Simulation summary

Ca3 I3 P1(1 0 0) slab (I4_132); r²SCAN; ionization potential 4.85 eV
O1 Sb2 Sr4(1 0 3) slab (I4/mmm); r2SCAN+rVV10; ionization potential 2.49 eV
S1 Te2 Zn3(11-20) slab (P3m1); r2SCAN+rVV10; ionization potential 5.56 eV
Ba4In6O13 (Iba2), (100) surface; GGA-PBEsol; ionization potential 5.44 eV
Sr2OTe (P4/nmm), (001) surface; r²SCAN; ionization potential 4.51 eV
Cu2ZnSiS4 (Pmn21), (010) surface; r2SCAN+rVV10; ionization potential 5.11 eV
Ag2CuTaTe4 (silver copper tantalum telluride) (P-42m), (1 0 0) facet; r2SCAN+rVV10; ionization potential 4.45 eV
infinite-layer SrFeO2(1 1 2) slab; r²SCAN; ionization potential 3.79 eV
orthorhombic LaFeO3(1 0 0) slab (Pnma); r2SCAN+U; ionization potential 5.69 eV
U3O8(OH)2 (P-1), (011) surface; r²SCAN; ionization potential 7.38 eV
tetragonal HfO2(1 0 1) slab; r2SCAN+rVV10; ionization potential 7.30 eV
O4 Si1 Zr1(1 0 0) slab (I4_1/amd); r²SCAN; ionization potential 7.73 eV
LiAgF4 (lithium silver fluoride) (C2/c), (0 1 0) facet; r²SCAN; ionization potential 9.10 eV
TmCrF6 (thulium chromium fluoride) (Fm-3m), (1 0 0) facet; r2SCAN+U (remark: 4f levels left out); ionization potential 7.66 eV
As2 Ca1 H4 O8(0 1 0) slab (P-1); r2SCAN+rVV10; ionization potential 7.68 eV
Ca2 H1 P1(0001) slab (R-3m); r²SCAN; ionization potential 3.27 eV
CdVO3 (cadmium vanadium oxide) (Pnma), (0 1 1) facet; r²SCAN; ionization potential 4.79 eV
Al1 Ba2 S5 Sb1(0 1 1) slab (Pnma); r2SCAN+rVV10; ionization potential 4.94 eV
InPO4·H2O(0 0 1) slab (P-1); r2SCAN+rVV10; ionization potential 7.64 eV
Ba1 Na2 S4 Si1(1 1 0) slab (I-42m); r²SCAN; ionization potential 4.42 eV
RaBiO2Cl (Cmcm), (010) surface; r2SCAN+rVV10; ionization potential 6.02 eV
B8 O1(0 1 0) slab (Cm); r²SCAN; ionization potential 4.75 eV
Sr2BeO3 (Cmce), (010) surface; r²SCAN; ionization potential 3.15 eV
B1 P1 Si2(0 1 0) slab (Cc); r2SCAN+rVV10; ionization potential 5.08 eV